DFT results

| formula | space group | case | method | IP [eV] |
|---|---|---|---|---|
| NaBiS2 | R-3m | (11-20) surface, 8.0 Å film | LDA | 4.98 |
| cotunnite-type O$_2$Zr (001) | - | 6.5 Å thick layer | PBE0@PBE | 8.22 |
| O$_6$TeW (10$\bar{1}$0) | R$\bar{3}$, rhombohedral | 4.4 Å thick layer | r2SCAN | 9.11 |
| beta-Ga$_2$O$_3$ (100) | - | 6.0 Å thick layer | HSE06@PBE | 8.34 |